Simulation summary

Task: estimate the DFT-r2SCAN result for CsCl-type PdIn ([111] axis strained by +2.25%, remaining dimensions unchanged).
Answer: mean density of states in a window of roughly ±0.2 eV centred on EF 0.323 states/eV per atom, mean carrier speed at the Fermi energy 10.86 10⁵ m/s, strain energy 4.933 meV/atom and tension-positive uniaxial stress 4.148 GPa

Q: What does DFT (LDA) give for AuZnIn (F4̄3m)?
A: The mean density of states in a window of roughly ±0.2 eV centred on EF is 0.329 states/eV per atom and the mean carrier speed at the Fermi energy is 12.85 10⁵ m/s.

Task: estimate the DFT (LDA) result for AuAsS₂ (Cm).
Answer: mean density of states in a window of roughly ±0.2 eV centred on EF 0.109 states/eV per atom

Q: What does rev-vdW-DF2 give for RuMo₂Al (Ama2)?
A: The mean density of states in a window of roughly ±0.2 eV centred on EF is 0.746 states/eV per atom.

Task: estimate the DFT-r2SCAN result for Sc2Pd2CuAu (Amm2).
Answer: mean density of states in a window of roughly ±0.2 eV centred on EF 0.562 states/eV per atom

Q: What does DFT-r2SCAN give for La₅Te (P4/mmm) (in the Y₅Te lattice)?
A: The mean density of states in a window of roughly ±0.2 eV centred on EF is 1.163 states/eV per atom, the intraband plasma frequency ωp (isotropic average) is 3.731 eV, the free-carrier plasma energy in the ab plane is 3.950 eV, the ħω_p,c is 3.249 eV, the product of resistivity and electron mean free path, averaged over directions is 14.19 10⁻¹⁶ Ω m² and the (ρλ)_ab is 12.46 10⁻¹⁶ Ω m².

Task: estimate the DFT-r2SCAN result for rock salt NbC (Fm3̄m) ([111] axis strained by +2.25%, remaining dimensions unchanged).
Answer: mean density of states in a window of roughly ±0.2 eV centred on EF 0.363 states/eV per atom, mean carrier speed at the Fermi energy 8.198 10⁵ m/s, strain energy 9.175 meV/atom and tension-positive uniaxial stress 11.78 GPa

Q: What does DFT-PBEsol give for PdAuAgSn2 (P3m1)?
A: The mean density of states in a window of roughly ±0.2 eV centred on EF is 0.316 states/eV per atom, the intraband plasma frequency ωp (isotropic average) is 5.742 eV, the free-carrier plasma energy in the ab plane is 6.272 eV, the ħω_p,c is 4.498 eV, the product of resistivity and electron mean free path, averaged over directions is 13.97 10⁻¹⁶ Ω m² and the (ρλ)_ab is 12.06 10⁻¹⁶ Ω m².

Q: What does DFT-r2SCAN give for NbTaW (Imma)?
A: The mean density of states in a window of roughly ±0.2 eV centred on EF is 0.390 states/eV per atom.

Task: estimate the DFT-PBEsol result for Mo4C3 (I4/mmm).
Answer: mean density of states in a window of roughly ±0.2 eV centred on EF 0.457 states/eV per atom

Task: estimate the WC result for Pd₂Ga₃ (P3̄m1).
Answer: mean density of states in a window of roughly ±0.2 eV centred on EF 0.276 states/eV per atom

Task: estimate the DFT-HSE06 result for IrCoGeSi (Pmn21).
Answer: mean density of states in a window of roughly ±0.2 eV centred on EF 0.129 states/eV per atom

Q: What does WC give for Nb₂N (R3̄m)?
A: The mean density of states in a window of roughly ±0.2 eV centred on EF is 0.734 states/eV per atom and the mean carrier speed at the Fermi energy is 4.011 10⁵ m/s.

Task: estimate the DFT (LDA) result for Mg₃Au₂In (P4/mmm).
Answer: mean density of states in a window of roughly ±0.2 eV centred on EF 0.263 states/eV per atom

Q: What does MS0 give for Sc3NiZn2 (P4/mmm)?
A: The mean density of states in a window of roughly ±0.2 eV centred on EF is 0.670 states/eV per atom.

Task: estimate the DFT-HSE06 result for Ta₄NbW (C2/m) ((010)-plane biaxial strain: +0.8%).
Answer: mean density of states in a window of roughly ±0.2 eV centred on EF 0.908 states/eV per atom, strain energy 2.305 meV/atom and average in-plane stress (σxx + σyy)/2 (tensile > 0) 2.732 GPa

Q: What does DFT-r2SCAN give for Zr₂AuC (R3̄m)?
A: The mean density of states in a window of roughly ±0.2 eV centred on EF is 0.741 states/eV per atom, the mean carrier speed at the Fermi energy is 3.152 10⁵ m/s, the intraband plasma frequency ωp (isotropic average) is 3.745 eV, the free-carrier plasma energy in the ab plane is 3.972 eV, the ħω_p,c is 3.244 eV and the product of resistivity and electron mean free path, averaged over directions is 12.62 10⁻¹⁶ Ω m².

Q: What does DFT-r2SCAN give for V₄Pt (C2/m)?
A: The mean density of states in a window of roughly ±0.2 eV centred on EF is 1.029 states/eV per atom.

Task: estimate the DFT (LDA) result for BaRu₂C₂ (I4/mmm).
Answer: mean density of states in a window of roughly ±0.2 eV centred on EF 0.467 states/eV per atom

Task: estimate the HISS+SOC result for ZrPdCu (I4mm).
Answer: mean density of states in a window of roughly ±0.2 eV centred on EF 0.331 states/eV per atom and mean carrier speed at the Fermi energy 5.836 10⁵ m/s

Q: What does DFT-PBEsol give for PtZn2Ge (P63/mmc)?
A: The mean density of states in a window of roughly ±0.2 eV centred on EF is 0.168 states/eV per atom, the shear modulus (VRH average) is 29.83 GPa, the Hill Young's modulus EH is 83.23 GPa, the elastic tensor component C11 is 198.0 GPa, the elastic tensor component C12 is 166.8 GPa and the elastic tensor component C13 is 54.42 GPa.

Task: estimate the r2SCAN+rVV10 result for BeCu₂GeTe₄ (I4̄2m).
Answer: mean density of states in a window of roughly ±0.2 eV centred on EF 0.105 states/eV per atom

Task: estimate the r2SCAN-L result for Ni3Si (Pm-3m) (+2% uniaxial strain along [110]).
Answer: mean density of states in a window of roughly ±0.2 eV centred on EF 0.583 states/eV per atom, mean carrier speed at the Fermi energy 1.502 10⁵ m/s, strain energy 3.475 meV/atom and tension-positive uniaxial stress 5.204 GPa

Task: estimate the DFT-PBEsol result for Ti₃RePt₂ (P4/mmm).
Answer: mean density of states in a window of roughly ±0.2 eV centred on EF 0.936 states/eV per atom, shear modulus (VRH average) 69.55 GPa, Hill Young's modulus EH 188.9 GPa, elastic tensor component C11 290.6 GPa, elastic tensor component C12 203.9 GPa and elastic tensor component C13 167.7 GPa